Computed values

GGA-PBEsol predicts that Zr2Ti2Ru3N7 (R3m, rhombohedral) (-1.5% biaxial strain in the (0001) plane) has a V/N of 10.0 Å³/atom. HSE predicts that HgCd5S2Te4 (P3m1, trigonal) has a V/N of 31.9 Å³/atom. r2SCAN+rVV10 predicts that W2CrTe4Se2 (P3m1, trigonal) (spins alternating (10-10) planes) has a V/N of 23.8 Å³/atom. BLYP gives CaAu2Se4 (I4_1/a, tetragonal) (at 1 GPa) a V/N of 26.0 Å³/atom.